YCuSi (11-20) (space group P63/mmc, hexagonal), 6.1 Å thick layer by HSE06 (remark: doubtful: it includes the strain energy of another functional's geometry) -> surface energy γ 1.74 J/m^2
PtInF6 (space group C2/m, monoclinic), two-dimensional crystal, 1-layer by r²SCAN+D3(BJ) -> ΔE_f -1.86 eV/atom
Ga3AlAs4 (space group R3m, rhombohedral), neutral V_Ga (site 6 of 6), 48-site supercell, all Δμ = 0 relative to the elemental phases by OFR2 (remark: doubtful: it includes the strain energy of another functional's geometry) -> E_form 3.62 eV
TaIr2 (space group Cmmm), (010) surface, 12.0 Å film by PBEsol -> density of states N(E) averaged over approximately E_F ± 0.2 eV 0.637 states/eV per atom